HSE predicts that a complex of the nitrogen self-interstitial and the nitrogen self-interstitial in GaN (charge +1, spin 1/2, about C1 symmetry, nucleus: Ga with 4 N at 1.91 to 1.95 Å, 2.73 Å from the atom with the most spin) has a C_Q(⁶⁹Ga) of 14.4 MHz, a η_EFG of 0.64, an integrated spin magnetization in the atom's Voronoi volume of 0.013 electrons, a l = 0 projected spin population in the atom's PAW sphere of 0.004 electrons, a spin-up minus spin-down p occupation in the atom's PAW sphere of 0.009 electrons and a d-projected spin magnetization within the atom's PAW sphere of 0.001 electrons.